DFT results

## a-InGaZnO (In:Ga:Zn = 1:2:1), O atom (bonded to 1 In, 1 Ga and 1 Zn at 1.85 to 2.04 Å), no defects, quench #5
r2SCAN with semicore states results
remark: such values missed their lab check; a learned potential made the glass
quadrupole coupling C_Q of ¹⁷O: 4.55 MHz

## a-InGaZnO (In:Ga:Zn = 5:1:6), O atom (bonded to 1 In and 3 Zn; 3.49 Å from the defect) (the lower in coupling of 2 such) at an O vacancy with one H 3.7 Å away (charge -1; as H on metal; the missing O was bonded to 2 In and 2 Zn; the metals nearest to the vacant site are Zn at 1.8 Å, In at 2.0 Å, Zn at 2.3 Å, In at 2.7 Å and In at 3.4 Å)
HSE06 on r2SCAN geometries results
remark: such values missed their lab check; a learned potential made the glass; it may ionize in a larger cell; metals trap two of the electrons, and in HSE06 such forms are almost never as stable as charge +1
quadrupole coupling C_Q of ¹⁷O: 1.45 MHz

## amorphous oxide of In and Ga in the atomic ratio 1:5, O atom (bonded to 3 Ga; 3.37 Å from the defect) at interstitial H (charge +1; as a hydroxyl; nearest metals Ga at 2.4 Å, Ga at 2.5 Å, Ga at 2.6 Å, Ga at 3.0 Å and Ga at 3.4 Å)
LAK on r2SCAN geometries results
remark: such values missed their lab check; a learned potential made the glass
quadrupole coupling C_Q of ¹⁷O: 4.16 MHz

## amorphous InGaZnO₄ with a low mass density of 5.53 g cm⁻³, O atom (bonded to 2 In and 1 Ga; 3.78 Å from the defect) at an O vacancy with one H 2.5 Å away (charge -1; as H on metal; the missing O was bonded to 4 In; the metals nearest to the vacant site are In at 1.9 Å, In at 2.0 Å, In at 2.5 Å, In at 2.7 Å and Ga at 3.6 Å)
DFT-r2SCAN results
remark: such values missed their lab check; a learned potential made the glass; metals trap two of the electrons, and in HSE06 such forms are almost never as stable as charge +1; includes a lasting rearrangement of the glass
quadrupole coupling C_Q of ¹⁷O: 5.09 MHz
field-gradient asymmetry η: 0.19

## a-InGaZnO (In:Ga:Zn = 1:1:2), O atom (bonded to 2 In and 1 Zn; 2.88 Å from the defect) at two interstitial H from a split H2 (charge 0; as one H on metal and a hydroxyl; the metals nearest to either H are Zn at 1.6 Å, Zn at 2.5 Å, In at 2.6 Å, In at 2.6 Å and In at 2.8 Å)
HSE06 on r2SCAN geometries results
remark: such values missed their lab check; a learned potential made the glass
quadrupole coupling C_Q of ¹⁷O: 6.40 MHz

## amorphous oxide of Ga and Zn in the atomic ratio 1:2, O atom (bonded to 1 Ga and 3 Zn; 3.97 Å from the defect) at an O vacancy holding one H (charge +1; as H on metal; the missing O was bonded to 1 Ga and 3 Zn; nearest metals Ga at 1.7 Å, Zn at 2.2 Å, Zn at 2.3 Å, Zn at 2.6 Å and Zn at 3.4 Å)
DFT-r2SCAN results
remark: such values missed their lab check; a learned potential made the glass
quadrupole coupling C_Q of ¹⁷O: 2.80 MHz
field-gradient asymmetry η: 0.68

## amorphous In-Ga-Zn oxide (In:Ga:Zn = 2:3:1), O atom (bonded to 2 Ga and 1 Zn at 1.83 to 2.03 Å), defect-free, quenched sample 3
r2SCAN with semicore states results
remark: such values missed their lab check; a learned potential made the glass
quadrupole coupling C_Q of ¹⁷O: 5.81 MHz

## amorphous oxide of In and Ga in the atomic ratio 2:1, O atom (bonded to 2 In and 1 Ga; 2.58 Å from the defect) at two interstitial H from a split H2 (charge 0; as one H on metal and a hydroxyl; the metals nearest to either H are In at 1.8 Å, Ga at 2.6 Å, In at 2.7 Å, In at 2.7 Å and In at 2.8 Å)
LAK on r2SCAN geometries results
remark: such values missed their lab check; a learned potential made the glass
quadrupole coupling C_Q of ¹⁷O: 4.14 MHz

## amorphous In-Ga oxide (In:Ga = 1:1), O atom (bonded to 2 In and 1 Ga; to 2 In and 2 Ga without the defect; 2.74 Å from the defect) at an O vacancy (charge +2; the missing O was bonded to 3 In and 1 Ga; nearest metals In at 2.3 Å, Ga at 2.4 Å, In at 2.6 Å, In at 2.8 Å and In at 3.8 Å)
DFT-r2SCAN results
remark: such values missed their lab check; a learned potential made the glass
quadrupole coupling C_Q of ¹⁷O: 5.66 MHz
field-gradient asymmetry η: 0.72

## amorphous In-Ga-Zn oxide (In:Ga:Zn = 4:2:3), O atom (bonded to 2 In and 2 Zn; 3.91 Å from the defect) at an O vacancy with one H 2.2 Å away (charge -1; as H on metal; the missing O was bonded to 2 In and 2 Ga; the metals nearest to the vacant site are In at 1.5 Å, Zn at 1.7 Å, In at 2.3 Å, Ga at 2.8 Å and Ga at 3.7 Å)
LAK on r2SCAN geometries results
remark: such values missed their lab check; a learned potential made the glass; metals trap two of the electrons, and in HSE06 such forms are almost never as stable as charge +1
quadrupole coupling C_Q of ¹⁷O: 2.45 MHz

## a-InGaZnO (In:Ga:Zn = 3:1:1), O atom (bonded to 2 In and 1 Ga at 1.93 to 2.19 Å), no defects, quench #7
r2SCAN with semicore states results
remark: such values missed their lab check; a learned potential made the glass
quadrupole coupling C_Q of ¹⁷O: 4.38 MHz

## amorphous oxide of Ga and Zn in the atomic ratio 1:5, O atom (bonded to 4 Zn at 1.95 to 2.03 Å) (the higher in coupling of 2 such), no defects, quench #7
r2SCAN with semicore states results
remark: such values missed their lab check; a learned potential made the glass
quadrupole coupling C_Q of ¹⁷O: 2.81 MHz

## glassy In₂O₃, O atom (bonded to 4 In; to 3 In without the defect; 3.19 Å from the defect) at an O vacancy holding one H (charge +1; as H on metal; the missing O was bonded to 3 In; nearest metals In at 2.1 Å, In at 2.2 Å, In at 2.3 Å, In at 3.1 Å and In at 3.2 Å)
LAK on r2SCAN geometries results
remark: such values missed their lab check; a learned potential made the glass; the sign means little, as η is near 1
quadrupole coupling C_Q of ¹⁷O: -1.99 MHz

## amorphous oxide of In and Zn in the atomic ratio 2:1, O atom (bonded to 2 In and 2 Zn; to 3 In and 2 Zn without the defect; 2.98 Å from the defect) at an O vacancy (charge 0; the missing O was bonded to 3 In; nearest metals In at 1.7 Å, In at 2.3 Å, In at 2.5 Å, In at 3.0 Å and In at 3.2 Å)
LAK on r2SCAN geometries results
remark: such values missed their lab check; a learned potential made the glass; the structure isn't a minimum in HSE06
quadrupole coupling C_Q of ¹⁷O: 3.90 MHz

## amorphous oxide of Ga and Zn in the atomic ratio 5:1, O atom (bonded to 3 Ga; 3.81 Å from the defect) at interstitial H (charge -1; as a hydroxyl; nearest metals Ga at 2.4 Å, Ga at 2.5 Å, Ga at 2.5 Å, Ga at 2.6 Å and Zn at 2.6 Å)
HSE06 on r2SCAN geometries results
remark: such values missed their lab check; a learned potential made the glass; metals trap two of the electrons; includes a lasting rearrangement of the glass
quadrupole coupling C_Q of ¹⁷O: 5.40 MHz

## amorphous oxide of In and Ga in the atomic ratio 3:1, O atom (bonded to 4 In at 2.13 to 2.31 Å), no defects, quench #7
LAK on r2SCAN geometries results
remark: such values missed their lab check; a learned potential made the glass; the sign means little, as η is near 1
quadrupole coupling C_Q of ¹⁷O: -1.76 MHz